Simulation summary

- Mg2MnTa2O8 (space group C2/c, no. 15): r2SCAN+U pressure derivative of the band gap -43.3 meV/GPa, calculated hydrostatic deformation potential of the gap (dE_g/dlnV) 6.26 eV, calculated rate of change of the minimum vertical gap with the natural logarithm of volume 6.26 eV, logarithmic derivative of the magnetic moment with respect to volume 0.11, modulus of hydrostatic compression 145 GPa
- BaY2Se4 (space group Pnma, no. 62): r2SCAN+rVV10 pressure derivative of the band gap -47.0 meV/GPa, calculated hydrostatic deformation potential of the gap (dE_g/dlnV) 2.65 eV, calculated rate of change of the minimum vertical gap with the natural logarithm of volume 2.65 eV, modulus of hydrostatic compression 56.3 GPa
- La2SbO5F (space group P21/c, no. 14): r²SCAN pressure derivative of the band gap 49.6 meV/GPa, calculated hydrostatic deformation potential of the gap (dE_g/dlnV) -7.17 eV, calculated rate of change of the minimum vertical gap with the natural logarithm of volume -6.22 eV, modulus of hydrostatic compression 145 GPa
- CaSiP2 (space group I-42d, no. 122): r²SCAN pressure derivative of the band gap -48.5 meV/GPa, calculated hydrostatic deformation potential of the gap (dE_g/dlnV) 2.47 eV, calculated rate of change of the minimum vertical gap with the natural logarithm of volume 5.64 eV, modulus of hydrostatic compression 50.9 GPa
- Ba2TaMoN5 (space group Cmc21, no. 36): r²SCAN pressure derivative of the band gap 2.9 meV/GPa, calculated hydrostatic deformation potential of the gap (dE_g/dlnV) -0.26 eV, calculated rate of change of the minimum vertical gap with the natural logarithm of volume -0.73 eV, modulus of hydrostatic compression 88.9 GPa
- K3CeY2Se6 (space group C2/m): r2SCAN+rVV10 pressure derivative of the band gap -99.8 meV/GPa, calculated hydrostatic deformation potential of the gap (dE_g/dlnV) 3.99 eV, calculated rate of change of the minimum vertical gap with the natural logarithm of volume 3.97 eV, logarithmic derivative of the magnetic moment with respect to volume 0.09, modulus of hydrostatic compression 40.0 GPa
- Ca3As2P (space group P-62m, no. 189): r2SCAN+rVV10 pressure derivative of the band gap -5.7 meV/GPa, calculated hydrostatic deformation potential of the gap (dE_g/dlnV) 0.31 eV, modulus of hydrostatic compression 54.1 GPa
- WMoO6 (space group Amm2): r²SCAN pressure derivative of the band gap -32.8 meV/GPa, calculated hydrostatic deformation potential of the gap (dE_g/dlnV) 4.02 eV, calculated rate of change of the minimum vertical gap with the natural logarithm of volume 4.59 eV, modulus of hydrostatic compression 123 GPa
- bismuth trifluoride (space group P63/mmc, no. 194): r²SCAN pressure derivative of the band gap 34.9 meV/GPa, calculated hydrostatic deformation potential of the gap (dE_g/dlnV) -4.58 eV, calculated rate of change of the minimum vertical gap with the natural logarithm of volume -4.52 eV, modulus of hydrostatic compression 131 GPa
- SrZrN2 (space group P4/nmm, no. 129): r²SCAN pressure derivative of the band gap -5.4 meV/GPa, calculated hydrostatic deformation potential of the gap (dE_g/dlnV) 0.62 eV, calculated rate of change of the minimum vertical gap with the natural logarithm of volume 0.62 eV, modulus of hydrostatic compression 116 GPa
- Y2HfO5 (space group Pnma, no. 62): r²SCAN pressure derivative of the band gap 14.9 meV/GPa, calculated hydrostatic deformation potential of the gap (dE_g/dlnV) -1.94 eV, calculated rate of change of the minimum vertical gap with the natural logarithm of volume -2.35 eV, modulus of hydrostatic compression 130 GPa
- Ba2GaTaO6 (space group R-3m, no. 166): r²SCAN pressure derivative of the band gap 27.9 meV/GPa, calculated hydrostatic deformation potential of the gap (dE_g/dlnV) -3.90 eV, calculated rate of change of the minimum vertical gap with the natural logarithm of volume -3.90 eV, modulus of hydrostatic compression 140 GPa